* B2 Fe1 Ni1 (Pmc2₁), [001]–[010] shear strain: +2.25%: DFT (r2SCAN) (remark: doubtful) density of states N(E) averaged over approximately EF ± 0.2 eV 0.161 states/eV per atom
* B1 Li1 (P6₃/mmc), [0001]–[11̄00] shear strain: +4.5%: DFT (PBEsol) density of states N(E) averaged over approximately EF ± 0.2 eV 0.142 states/eV per atom, strain energy 0.516 meV/atom, shear stress 0.320 GPa
* Co3 Rh1 (P6̄m2): DFT (PBE) density of states N(E) averaged over approximately EF ± 0.2 eV 1.030 states/eV per atom, mean Fermi velocity ⟨vF⟩ 3.178 10⁵ m/s, electron spin polarization in an energy window around EF -43.45 %, max. atomic spin moment ms 1.782 μ_B, orientationally averaged unscreened plasma frequency 5.939 eV, intraband plasma frequency ωp (E ∥ ab) 6.226 eV
* B2 AuCd, biaxial ε∥ = +0.5%, (110) plane: revPBE density of states N(E) averaged over approximately EF ± 0.2 eV 0.248 states/eV per atom, mean Fermi velocity ⟨vF⟩ 15.14 10⁵ m/s
* Hf1 N2 Nb1 (P4/mmm): DFT (PBE) density of states N(E) averaged over approximately EF ± 0.2 eV 0.427 states/eV per atom, mean Fermi velocity ⟨vF⟩ 8.572 10⁵ m/s
* Ag1 Co1 Cu2 (C2/m), biaxial ε∥ = +1%, (001) plane: DFT (LDA) density of states N(E) averaged over approximately EF ± 0.2 eV 1.000 states/eV per atom, mean Fermi velocity ⟨vF⟩ 2.693 10⁵ m/s, electron spin polarization in an energy window around EF -65.18 %, max. atomic spin moment ms 1.527 μ_B
* Ge1 Si2 Sn1 (P3m1): DFT (r2SCAN) density of states N(E) averaged over approximately EF ± 0.2 eV 0.193 states/eV per atom
* Pt1 Se4 W1 (P3m1): r2SCAN+rVV10 density of states N(E) averaged over approximately EF ± 0.2 eV 0.177 states/eV per atom